With DFT (PBEsol), we obtain for a neutral H interstitial in Eu2SO6 (C2/c) (36-atom cell) a D(E) averaged from about 0.4 eV below to about 0.4 eV above E<sub>F</sub> of 1.367 states/eV per atom, a spin polarization near E<sub>F</sub> of 100 %, a net magnetic moment of the simulation cell (spin only) of 49 Bohr magnetons and a max. atomic spin moment m<sub>s</sub> of 6.155 Bohr magnetons.
With MN12-L, we obtain for a neutral Rh vacancy (5-fold site) in Rh4NiSi2 (R-3m) (28-atom cell) a D(E) averaged from about 0.4 eV below to about 0.4 eV above E<sub>F</sub> of 0.622 states/eV per atom.